Simulation summary

trigonal Ge3Si8C (space group P3m1) by GFN1-xTB (tight binding) => lowest zone-center optical phonon frequency (negative if imaginary) -30.57 cm⁻¹
Cd2ZnSe2Te (space group I-4m2) by AM05 => lowest zone-center optical phonon frequency (negative if imaginary) 23.63 cm⁻¹
cubic AlYMg2 (space group Fm-3m) by PET-OMAD-S (machine-learned potential) => lowest zone-center optical phonon frequency (negative if imaginary) 154.6 cm⁻¹
trigonal PtNi3Ge2 (space group P3m1) by PET-OMat-S (machine-learned potential) => lowest zone-center optical phonon frequency (negative if imaginary) 39.85 cm⁻¹
Al13C2 (space group R-3m) by DFT-HSE06 => lowest zone-center optical phonon frequency (negative if imaginary) 49.23 cm⁻¹
FePtPd3Cu3 (space group Pmm2) by EAM (force field) => lowest zone-center optical phonon frequency (negative if imaginary) 100.1 cm⁻¹
orthorhombic NiAg (space group Pmma) by EAM (force field) => lowest zone-center optical phonon frequency (negative if imaginary) 75.66 cm⁻¹
W2CoPt2Ni (space group P4mm) by DFT-PBEsol => lowest zone-center optical phonon frequency (negative if imaginary) 77.02 cm⁻¹